4H-SiC, antisite Si on the C sublattice paired with the O interstitial (Si_C–O_i), C_k site, net magnetic moment 1 μB when the charge is +3 and 0 μB when it is +2
functional: HISS
remark: one charge is never the lowest (negative U)
offset ΔQ of the potential energy curve minima for charge states +3 and +2: 1.38 amu^½ Å
largest atom displacement on changing charge state, +3/+2: 0.18 Å

BN (F-43m, no. 216), Si substitutional on B (SiB), spin-polarized, total moment 0 μB at charge state +1 and 1 μB at charge state 0
functional: HISS
remark: one charge is never the lowest (negative U)
offset ΔQ of the potential energy curve minima for charge states +1 and 0: 0.97 amu^½ Å
largest atom displacement on changing charge state, +1/0: 0.14 Å